amorphous SiO2 with 4.1 OH per nm², reaction OH* + tBuCOOH → O2CtBu* + H2O (tBuCOOH = pivalic acid), 1.45 nm² cell
functional: HSE06-D3(BJ)//r2SCAN+rVV10
remark: r2SCAN+rVV10 missed its lab check on barriers; one patch of a glass that a learned potential made; the saddle covers only part of the step; the slab has a lower form
activation barrier relative to the adsorbed state: 1.27 eV
ΔE‡ relative to the separated reactants: -0.10 eV